Calculated properties

According to DFT-r2SCAN, the Σ3 (110) twist grain boundary in fcc Rh has a shortest Rh–Rh interatomic distance of 2.52 angstrom.